Calculated properties

formula & space group & method & remark & formation energy per atom [eV per atom] \\
\hline
Al2In3N4Sb & Imm2, no. 44 & PET-OMat-S (machine-learned potential) & - & -0.26 \\
SnAl2Pd9 & P-3m1, no. 164 & DFT-LDA & doubtful: it includes the strain energy of another functional's geometry & -0.58 \\
Be4Cd2S5Se & R3m, no. 160 & HSE06 hybrid DFT & - & -0.90 \\
AuRh5 & P4/mmm, no. 123 & r2SCAN+rVV10 & - & 0.07 \\
TaLaBa2O6 & C2/m, no. 12 & DFT-LDA & doubtful: it includes the strain energy of another functional's geometry & -3.44 \\
Ga2SSe2 & Cm, no. 8 & DFT (PBEsol) & - & -0.59 \\
Cd6Te3S2Se & Cm, no. 8 & optB88-vdW & doubtful: it includes the strain energy of another functional's geometry & -0.53 \\
Ag3PSe4 & P-43m, no. 215 & WC & - & -0.01 \\
Cd3Hg2Se5 & R3m & PET-OMAD-S+D3(BJ) (machine-learned potential) & - & -0.34 \\
GaRuSc & Imma, no. 74 & PET-OMat-S (machine-learned potential) & - & -0.56 \\
GaInAl2PSb3 & Amm2, no. 38 & DFT-LDA & - & -0.15 \\
GaCsSe2 & C2, no. 5 & PET-OMAD-S (machine-learned potential) & - & -0.95 \\
NiRb2Br5 & I4mm, no. 107 & HSE06 hybrid DFT & - & -1.29 \\
HgCd3SeTe3 & Pmm2, no. 25 & PET-OMAD-S (machine-learned potential) & - & -0.35 \\
Au2MgO4 & I4_1/a, no. 88 & PBEsol+D3 & doubtful: it includes the strain energy of another functional's geometry & -1.05 \\
ThNa2Sb2 & P-3m1, no. 164 & MS1 & - & -0.61 \\
CdMg5O6 & P4/mmm, no. 123 & DFT (PBEsol) & - & -2.46 \\
Cd2CsBO3BrCl & R3, no. 146 & MACE-MPA-0 (machine-learned potential) & - & -1.80 \\
NbTaN2 & P-6, no. 174 & HSE06 hybrid DFT & doubtful: it includes the strain energy of another functional's geometry & -1.30 \\
TiNbMoCu5 & P4/mmm & r2SCAN meta-GGA & - & 0.06 \\
GaSc4N5 & Immm, no. 71 & DFT-LDA & doubtful: it includes the strain energy of another functional's geometry & -1.89 \\
BiNaSe2 & R3m, no. 160 & rSCAN & - & -0.81 \\
Sn2GaLa2Ge & P-6m2, no. 187 & PET-OMat-S (machine-learned potential) & - & -0.61 \\
InAgAuPd & I-4m2, no. 119 & r2SCAN meta-GGA & - & -0.29 \\